Calculated properties

formula; system; theory; remark; phonon thermal conductivity k_ph at 300 K for a Casimir length of 20 nm [W m⁻¹ K⁻¹]; phonon thermal conductivity k_ph at 300 K for a Casimir length of 100 nm [W m⁻¹ K⁻¹]; phonon thermal conductivity k_ph at 300 K for a Casimir length of 1000 nm [W m⁻¹ K⁻¹]
c-Si; substitutional Sn dopant (Sn_Si), defect conc. 1E20/cm³, charge 0; r2SCAN + T-matrix and Boltzmann transport; this method missed its lab check; 13.8; 26.9; 41.2